First-principles data

transition-state theory with Eckart tunneling on PBE0-D3(BJ)//ωB97X-D3(BJ) run on gas-phase ligand exchange Rh(C2H4)2(acac) + SiH2Cl2 → Rh(C2H4)2Cl + SiH2ClOC(CH3)(CHC(CH3)(O)), acac: acetylacetonate (remark: not checked against measurements) finished: log10 of the rate constant in cm³ molecule⁻¹ s⁻¹ (100 °C, high-pressure limit) = -24.2, log10 of the rate constant in cm³ molecule⁻¹ s⁻¹ (200 °C, high-pressure limit) = -22.4, log10 of the rate constant in cm³ molecule⁻¹ s⁻¹ (300 °C, high-pressure limit) = -21.1, log10 of the rate constant in cm³ molecule⁻¹ s⁻¹ (400 °C, high-pressure limit) = -20.2